Compound	System	Method	Remark	Result
free-standing (011) slab of polar orthorhombic (Pca21) ZrO2 with 8 cation layers	P ∥ c, OH⁻(ads) on the P+ face and H⁺(ads) on the P− face, 2 of each per 38 Å² cell	LDA on r2SCAN+rVV10 geometries	not checked against measurements; includes the effect of the field from its faces' net charge; rough, as the bare film leaves this phase	energy change from the bare film (per pair of charges put on the faces, taking up H2O, negative if favorable) -1.220 eV
free-standing (001) slab of polar orthorhombic (Pca21) HfO2 with 6 cation layers	1 HF added per 26 Å² cell on each of the two surfaces, polar c axis, (+) and (−) faces those of the as-cut slab	LDA on r2SCAN+rVV10 geometries	not checked against measurements; the film left that phase as it relaxed, and what it became depends on the search; rough, as the bare film leaves this phase	energy change from the bare film (per HF taken up, negative if favorable) -2.483 eV
a free-standing (011) film of 8 cation layers cut from polar orthorhombic (Pca21) Hf0.5Zr0.5O2	polar axis c, Hf and Zr in alternate planes, with 3 H2O taken up on each face per 37 Å² cell	PBEsol on r2SCAN+rVV10 geometries	the same calculation in r2SCAN+rVV10 missed its lab check; includes the effect of the field from its faces' net charge; rough, as the bare film leaves this phase	energy change from the bare film (per H2O taken up, negative if favorable) -1.052 eV